Calculated properties

According to LDA+SOC, Ru2NiSn (space group P4/mmm) has a density of states within about 0.2 eV of the Fermi level of 0.751 states/eV per atom.
At the GGA-PBEsol level, tetragonal BaZrP2 (space group P4/nmm) shows a density of states within about 0.2 eV of the Fermi level of 0.090 states/eV per atom.
At the r²SCAN+SOC level, CsCl-type InLa shows a density of states within about 0.2 eV of the Fermi level of 0.460 states/eV per atom and a mean Fermi velocity of 4.090 10⁵ m/s.
At the GGA-PBEsol level, Y3Au2Ag3 (space group P-62m) (+2% uniaxial strain along [11-20]) shows a density of states within about 0.2 eV of the Fermi level of 0.594 states/eV per atom, an energy relative to the unstrained cell of 2.219 meV/atom and a uniaxial stress, positive in tension of 1.697 GPa.
According to DFT-LDA, 6R-TaSe2 (at 4.5 GPa) has a density of states within about 0.2 eV of the Fermi level of 0.509 states/eV per atom.
According to OFR2, trigonal ordered Zr0.75Ti0.25As (space group P3m1) (at 2.5 GPa) has a density of states within about 0.2 eV of the Fermi level of 0.362 states/eV per atom.
At the r²SCAN level, tetragonal LuAsSb (space group P4/nmm) (remark: doubtful) shows a density of states within about 0.2 eV of the Fermi level of 0.633 states/eV per atom.
According to GGA-PBEsol, monoclinic ordered LaP0.8Sb0.2 (space group C2/m) (+1% biaxial strain in the (001) plane) (remark: doubtful: the average over energy may be far from the value at the Fermi level itself, and can even change the other way) has a density of states within about 0.2 eV of the Fermi level of 0.163 states/eV per atom.
At the HSE level, HfMo3N2 (space group P4mm) shows a density of states within about 0.2 eV of the Fermi level of 0.345 states/eV per atom, a shear modulus (Hill average) of 160.4 GPa, a Young's modulus (Hill average) of 408.8 GPa, an elastic constant C11 of 535.3 GPa, an elastic constant C12 of 218.4 GPa and an elastic constant C13 of 170.1 GPa.
At the DFT-LDA level, monoclinic Ti4Mo3 (space group Cm) (at 15 GPa) shows a density of states within about 0.2 eV of the Fermi level of 1.124 states/eV per atom.
According to GGA-PBEsol, tetragonal Y2Co4Si3P (space group P4mm) has a density of states within about 0.2 eV of the Fermi level of 0.626 states/eV per atom, a spin polarisation near the Fermi level of 15.65 % and a largest spin moment on one atom of 0.319 μB.
According to r²SCAN, orthorhombic Mn2Fe3Sn3 (space group Pmmm) has a density of states within about 0.2 eV of the Fermi level of 0.464 states/eV per atom, a spin polarisation near the Fermi level of -26.51 % and a largest spin moment on one atom of 3.381 μB.
According to SG4, cubic ordered Ta0.25Nb0.75B (space group Pm-3m) (+1.6% uniaxial strain along [110], other dimensions held) has a density of states within about 0.2 eV of the Fermi level of 0.218 states/eV per atom, an energy relative to the unstrained cell of 4.196 meV/atom and a uniaxial stress, positive in tension of 7.102 GPa.
According to r²SCAN, cubic CaMgPt4 (space group F-43m) (on the lattice of CaMgNi4) has a density of states within about 0.2 eV of the Fermi level of 0.657 states/eV per atom.
At the HSE level, cubic MgTaIr2 (space group Fm-3m) shows a density of states within about 0.2 eV of the Fermi level of 0.619 states/eV per atom and a mean Fermi velocity of 5.533 10⁵ m/s.
At the HISS level, orthorhombic Hf3CoO (space group Cmcm) shows a density of states within about 0.2 eV of the Fermi level of 0.333 states/eV per atom.
At the v2-sregTM level, hexagonal Zr2SiC (space group P63/mmc) (on the lattice of Nb2SiC) shows a density of states within about 0.2 eV of the Fermi level of 0.377 states/eV per atom.
At the optB88-vdW level, Cu3SbSe4 (space group I-42m) (+2% uniaxial strain along [001]) shows a density of states within about 0.2 eV of the Fermi level of 0.315 states/eV per atom.
According to GGA-PBEsol, ScCuPb (space group P-62m) (+0.8% biaxial strain in the (10-10) plane) has a density of states within about 0.2 eV of the Fermi level of 0.221 states/eV per atom, an energy relative to the unstrained cell of 1.036 meV/atom and a mean in-plane stress, positive in tension of 1.198 GPa.
At the GGA-PBEsol level, orthorhombic SrCuO2 (space group Cmmm) (on the lattice of SrAgO2) shows a density of states within about 0.2 eV of the Fermi level of 0.623 states/eV per atom.
According to DFT-LDA, UTi2 (space group Fd-3m) has a density of states within about 0.2 eV of the Fermi level of 2.175 states/eV per atom.
At the AM05 level, hexagonal CuAg6Bi2 (space group P-62m) (remark: doubtful: the k-mesh, or the interpolation on it, may be too coarse) shows a density of states within about 0.2 eV of the Fermi level of 0.275 states/eV per atom.
According to rMS-RPBEl, Fe2CoGe (space group F-43m) (+1% uniaxial strain along [001]) has a density of states within about 0.2 eV of the Fermi level of 0.424 states/eV per atom, a mean Fermi velocity of 4.073 10⁵ m/s, a spin polarisation near the Fermi level of 36.95 % and a largest spin moment on one atom of 2.704 μB.
According to GGA-PBEsol, tetragonal Fe3Pd5 (space group P4/mmm) (-2.4% uniaxial strain along [100], other dimensions held) has a density of states within about 0.2 eV of the Fermi level of 0.678 states/eV per atom, a spin polarisation near the Fermi level of -50.49 %, a largest spin moment on one atom of 2.966 μB, an energy relative to the unstrained cell of 8.771 meV/atom and a uniaxial stress, positive in tension of -8.990 GPa.
According to r²SCAN+rVV10, trigonal WSeTe (space group P3m1) (on the lattice of PtSeTe) has a density of states within about 0.2 eV of the Fermi level of 0.679 states/eV per atom.
At the r²SCAN level, orthorhombic CsCoS2 (space group Immm) (-2.25% biaxial strain in the (100) plane) shows a density of states within about 0.2 eV of the Fermi level of 0.376 states/eV per atom, a spin polarisation near the Fermi level of 51.99 %, a largest spin moment on one atom of 2.453 μB, an energy relative to the unstrained cell of 2.837 meV/atom and a mean in-plane stress, positive in tension of -0.711 GPa.
According to optB86b-vdW, tetragonal Ba2Au3In4Ga (space group P-4m2) (-1.5% biaxial strain in the (100) plane) has a density of states within about 0.2 eV of the Fermi level of 0.544 states/eV per atom.
At the GGA-PBEsol level, rhombohedral Cu3Se2 (space group R32) (on the lattice of Pd3Se2) shows a density of states within about 0.2 eV of the Fermi level of 0.982 states/eV per atom, a shear modulus (Hill average) of 7.21 GPa, a Young's modulus (Hill average) of 20.30 GPa, an elastic constant C11 of 65.03 GPa, an elastic constant C12 of 25.82 GPa and an elastic constant C13 of 38.74 GPa.
According to r²SCAN, tetragonal Sr2LaSnO (space group P4/mmm) has a density of states within about 0.2 eV of the Fermi level of 0.487 states/eV per atom, a shear modulus (Hill average) of 38.05 GPa, a Young's modulus (Hill average) of 93.39 GPa, an elastic constant C11 of 102.5 GPa, an elastic constant C12 of 28.78 GPa and an elastic constant C13 of 33.80 GPa.
According to DFT-LDA, rhombohedral La2Rh (space group R-3m) has a density of states within about 0.2 eV of the Fermi level of 1.063 states/eV per atom and a mean Fermi velocity of 3.729 10⁵ m/s.
At the r²SCAN level, rhombohedral Hf2MnOs3 (space group R-3m) (on the lattice of Hf2MnFe3) shows a density of states within about 0.2 eV of the Fermi level of 0.808 states/eV per atom.
According to AM05, orthorhombic ZrBi2Sb (space group Cmc21) has a density of states within about 0.2 eV of the Fermi level of 0.495 states/eV per atom.